Computed values

crystal, case, method, remark, result
ZrO₂ with the monoclinic P21/c structure and dual cation substitution by Ba (6.25%) and Nb (12.5%), "zero external stress, random alloy modelled by one Zr₂₆Nb₄Ba₂O₆₄ SQS", r2SCAN+rVV10, -, effective coordination number of Nb 6.2; average first-shell bond length of Nb 2.031 Å; effective coordination number of Zr 6.6; average first-shell bond length of Zr 2.142 Å; effective coordination number of Ba 6.8; average first-shell bond length of Ba 2.499 Å
tetragonal (P42/nmc) HfO2 with Sr on 3.12% of the cation sites and Nb on 6.25% of the cation sites, "stress-free, one quasi-random Hf29Nb2SrO64 cell", r2SCAN+rVV10, "the tetragonal cell is distorted, and is tetragonal only on average", effective coordination number of Nb 5.4; average first-shell bond length of Nb 1.969 Å; effective coordination number of Hf 6.8; average first-shell bond length of Hf 2.139 Å; effective coordination number of Sr 7.9; average first-shell bond length of Sr 2.429 Å